GFN1-xTB (tight binding) gives Si$_5$Ge$_3$C$_2$ (Cm) (at 9 GPa) an electronic density of states near the Fermi level (within about 0.2 eV) of 0.092 states/eV per atom.

vdW-DF gives Ca$_6$AlSnO$_2$ (calcium aluminum tin oxide) (Fm$\bar{3}$m) (-1.5% biaxial strain in the (001) plane) an electronic density of states near the Fermi level (within about 0.2 eV) of 0.557 states/eV per atom.

r2SCAN meta-GGA gives NiCu2Al4 (Cmmm) an electronic density of states near the Fermi level (within about 0.2 eV) of 0.183 states/eV per atom, a Hill shear modulus of 84.23 GPa, an E$_{VRH}$ of 208.8 GPa, a ν (Hill average) of 0.239, a longitudinal wave speed c$_L$ in a polycrystal of 6.940 km s⁻¹ and a transverse sound velocity v$_t$ of the polycrystalline aggregate of 4.064 km s⁻¹.

DFT (PBEsol) predicts that HfCo$_2$NiSi$_5$ (hafnium cobalt nickel silicide) (P3m1) (+1.6% uniaxial strain along [0001]) has an electronic density of states near the Fermi level (within about 0.2 eV) of 0.388 states/eV per atom, a strain energy E$_s$ of 1.619 meV atom⁻¹ and a uniaxial stress (tension positive) of 2.727 GPa.

HSE12 gives intermetallic NbRh$_2$ (Fd$\bar{3}$m) (on the lattice of NbCo2) an electronic density of states near the Fermi level (within about 0.2 eV) of 0.737 states/eV per atom, a Hill shear modulus of 201.0 GPa, an E$_{VRH}$ of 546.0 GPa, an elastic tensor component C$_{11}$ of 843.5 GPa, an elastic tensor component C$_{12}$ of 540.6 GPa and an elastic tensor component C$_{44}$ of 242.9 GPa.

r2SCAN meta-GGA gives intermetallic TiMnPdCd (Pmmm) (+1.5% biaxial strain in the (010) plane) (remark: doubtful) an electronic density of states near the Fermi level (within about 0.2 eV) of 0.683 states/eV per atom, a ⟨v$_F$⟩ of 3.659 10⁵ m/s, a spin polarization ratio near the Fermi energy of -26.10 % and a max. atomic spin moment m$_s$ of 3.263 μB.

DFT-LDA predicts that K$_2$In$_2$O$_2$TeS (Pmm2) has an electronic density of states near the Fermi level (within about 0.2 eV) of 0.191 states/eV per atom.

TM predicts that PtCd7 (Fm-3m) has an electronic density of states near the Fermi level (within about 0.2 eV) of 0.287 states/eV per atom.

MS-PBEl predicts that RbNaAuBr$_4$ (rubidium sodium gold bromide) (Pmmm) has an electronic density of states near the Fermi level (within about 0.2 eV) of 0.307 states/eV per atom.

r2SCAN meta-GGA predicts that AlGa$_4$NAs$_4$ (R3m) has an electronic density of states near the Fermi level (within about 0.2 eV) of 0.025 states/eV per atom.

revTPSS predicts that BaYPdNiO$_5$ (P4mm) has an electronic density of states near the Fermi level (within about 0.2 eV) of 0.282 states/eV per atom.

DFT-LDA gives VCo$_6$Ge (vanadium cobalt germanide) (P4/mmm) (-1% biaxial strain in the (001) plane) an electronic density of states near the Fermi level (within about 0.2 eV) of 1.413 states/eV per atom, a spin polarization ratio near the Fermi energy of -16.44 % and a max. atomic spin moment m$_s$ of 1.165 μB.

DFT (PBEsol) predicts that AlBSb$_2$ (R3m) (+2.25% biaxial strain in the (10-10) plane) has an electronic density of states near the Fermi level (within about 0.2 eV) of 0.075 states/eV per atom and a half-trace of the in-plane stress tensor (compression negative) of 3.206 GPa.

AM05 gives La2Rh4FeBi3 (P-4m2) (remark: not the ground state) an electronic density of states near the Fermi level (within about 0.2 eV) of 0.776 states/eV per atom, a spin polarization ratio near the Fermi energy of -18.38 % and a max. atomic spin moment m$_s$ of 2.925 μB.

rev-vdW-DF2 gives HfZrSnTe6 (#156) (-0.8% (11-20) biaxial strain) an electronic density of states near the Fermi level (within about 0.2 eV) of 0.353 states/eV per atom, a strain energy E$_s$ of 0.739 meV atom⁻¹ and a half-trace of the in-plane stress tensor (compression negative) of -0.472 GPa.

DFT (PBEsol) predicts that Pb$_3$CdSe$_4$ (lead cadmium selenide) (P4/mmm) (-1.5% uniaxial strain along [110]) has an electronic density of states near the Fermi level (within about 0.2 eV) of 0.036 states/eV per atom, a strain energy E$_s$ of 2.760 meV atom⁻¹ and a uniaxial stress (tension positive) of -2.112 GPa.

DFT (PBEsol) predicts that Cu2AgIn4 (R-3m) has an electronic density of states near the Fermi level (within about 0.2 eV) of 0.358 states/eV per atom, a Hill shear modulus of 25.84 GPa, an E$_{VRH}$ of 69.51 GPa, an elastic tensor component C$_{11}$ of 99.27 GPa, an elastic tensor component C$_{12}$ of 63.62 GPa and an elastic tensor component C$_{13}$ of 54.75 GPa.

HSE06 hybrid DFT gives Y2AuPd3 (P4mm) (remark: doubtful) an electronic density of states near the Fermi level (within about 0.2 eV) of 0.308 states/eV per atom.

HISS gives intermetallic FeCo$_5$ (Cmmm) an electronic density of states near the Fermi level (within about 0.2 eV) of 0.253 states/eV per atom, a spin polarization ratio near the Fermi energy of -18.64 % and a max. atomic spin moment m$_s$ of 3.546 μB.

DFT (PBEsol) predicts that intermetallic CaCu$_2$Sn$_2$ (Cmcm) has an electronic density of states near the Fermi level (within about 0.2 eV) of 0.344 states/eV per atom and an energy per atom referenced to the C2/m structure of 46.97 meV atom⁻¹.

DFT-LDA gives Zr$_4$SnC$_2$Se (P$\bar{6}$m2) (-2.25% biaxial strain in the (0001) plane, other dimensions held) an electronic density of states near the Fermi level (within about 0.2 eV) of 0.329 states/eV per atom.

DFT (PBEsol) predicts that Nd2Cu2Cd (Immm) has an electronic density of states near the Fermi level (within about 0.2 eV) of 2.509 states/eV per atom, a spin polarization ratio near the Fermi energy of 74.08 % and a max. atomic spin moment m$_s$ of 3.177 μB.

r2SCAN meta-GGA predicts that intermetallic Ni$_3$AlGa$_2$ (P4/mmm) (at 2.5 GPa) has an electronic density of states near the Fermi level (within about 0.2 eV) of 0.413 states/eV per atom.

optB88-vdW gives TiScBr$_6$ (titanium scandium bromide) (R$\bar{3}$) an electronic density of states near the Fermi level (within about 0.2 eV) of 0.638 states/eV per atom, a spin polarization ratio near the Fermi energy of 100 % and a max. atomic spin moment m$_s$ of 0.986 μB.